{"formula": "SiO2(101) surface (α-cristobalite) bearing 4.9 OH/nm² as single silanols", "case": "reaction O-Ta(NMe2)4* + H → O-Ta(NMe2)3(NMeCH2)* + H2 (hydrogen abstraction by a radical; following O-H* + Ta(NMe2)5 → O-Ta(NMe2)4* + HNMe2; the grafted Ta is bonded to one O of the surface), slab model with a 1.63 nm² lateral cell", "xc": "r²SCAN+rVV10", "R(H-H) in the transition-state geometry, new bond [Å]": 1.17, "d(C–H) at the TS (bond cleaved) [Å]": 1.20, "lower bound on the imaginary frequency of the transition state [1/cm]": 601}
{"formula": "O interstitial in an amorphous In-Ga mixed oxide (In:Ga = 1:5 by moles of metal)", "case": "charge 0, as a peroxide ion, with O bonded to Ga at 1.99 Å, Ga at 2.07 Å, and O bonded to Ga at 1.88 Å, Ga at 2.34 Å", "xc": "r2SCAN meta-GGA", "remark": "a learned potential made the glass", "oxygen–oxygen bond length [Å]": 1.502, "wavenumber of the highest harmonic normal mode of the defect in a frozen host [1/cm]": 875, "average net Bader charge on that O [e]": -0.73}
{"formula": "TiN", "sg": "Fm-3m", "case": "He interstitial migration, highest-energy TS for 3D migration, He coordination: 2 Ti + 2 N", "xc": "r2SCAN meta-GGA", "Bader charge on He [e]": -0.09, "volume of the He atom's Bader basin [Å^3]": 3.3}
{"formula": "N at the coincidence interface of Ru(0001) with Ti-terminated TiN(111)", "case": "one solute atom per 1.01 nm², matched at 16:13 surface cells, rotated by 13.9°, TiN strained by 0.3% and 0.3%", "xc": "r2SCAN meta-GGA", "remark": "not checked against measurements; an idealized interface, with no sites tried inside the TiN", "ΔE_seg for the lowest-energy segregation site, bulk Ru interstitial reference (negative = attractive) [eV]": -3.03}
{"formula": "amorphous oxide with a metal composition of In:Ga:Zn = 1:1:4", "case": "Zn atom (bonded to 4 O; 3.82 Å from the defect) at interstitial H (charge -1; as H on metal; nearest metals Zn at 1.7 Å, Zn at 1.8 Å, Zn at 2.2 Å, Zn at 2.7 Å and Zn at 2.9 Å)", "xc": "r2SCAN meta-GGA", "remark": "not checked against measurements; a learned potential made the glass; usually not the lowest form at this charge; without the cell's charged background, about 0.2 eV higher per unit of positive charge; with the core hole its sign may differ", "initial-state zinc 1s core-electron binding energy minus its mean value in the film without defects [eV]": 0.13, "initial-state Zn 1s core-level binding energy shift relative to the same atom in the defect-free structure [eV]": 0.09}
{"formula": "aqueous cleavage of the Si-O bond of Si(OH)3-OB(OH)3⁻ (a cluster model of borosilicate glass) by F⁻", "case": "3 added explicit waters, c(etchant) = 1 mol/L, along the associative path", "xc": "LC-ωPBE-D3(BJ)/SMD//B3LYP-D4", "remark": "this method missed its lab check; continuum solvation is poor at so high a charge", "ΔG‡ at 25 °C (maximum rise in G from the reactants or any prior minimum) [kJ mol⁻¹]": 91.3, "base-10 logarithm of the per-bond Eyring rate in s⁻¹ at 25 °C and an etchant concentration of 1 mol L⁻¹": -3.2}
{"formula": "metal-ferroelectric-metal stack of (001)-oriented Pca2_1 Hf0.5Zr0.5O2 and W(001) electrodes at zero bias", "case": "8 cation planes thick, ordered alloy, bcc W strained to fit the film, abrupt single-domain model, polarization counted from cubic fluorite, planes counted from the interface that the polarization points away from", "xc": "r²SCAN+rVV10", "remark": "not checked against measurements; the electrode is strained by up to 5.2%", "mean Bader charge per cation in cation plane 1 [e]": 2.48, "mean Bader charge per cation in cation plane 2 [e]": 2.67, "mean Bader charge per cation in cation plane 3 [e]": 2.67, "mean Bader charge per cation in cation plane 4 [e]": 2.67, "mean Bader charge per cation in cation plane 5 [e]": 2.67, "mean Bader charge per cation in cation plane 6 [e]": 2.67}
{"formula": "reactant complex of the gas-phase ligand exchange MoH2Cp2 + Al(C2H5)3 → MoH(C2H5)Cp2 + AlH(C2H5)2", "case": "singlet state", "xc": "r²SCAN-D4//ωB97X-D3(BJ)", "remark": "not checked against measurements", "enthalpy at 298 K with respect to the infinitely separated reactants [kJ mol⁻¹]": -75.6}